Na3BrI2 (P4/mmm)
functional: LDA
me*: 0.25 mₑ

Li4ZrTiSi2O10 (P4mm), -1.2% biaxial strain in the (001) plane
functional: PBEsol
strain perpendicular to the (001) plane: 1.688 %

PbGe3Si2N8 (Pm), -3.6% uniaxial strain along [010]
functional: PW91
remark: doubtful
reciprocal of the direction-averaged inverse hole effective mass: 2.822 mₑ

InSc2AlN4 (P-4m2), (001) biaxial strain, ε = +0.75%
functional: PBEsol
me*: 0.30 mₑ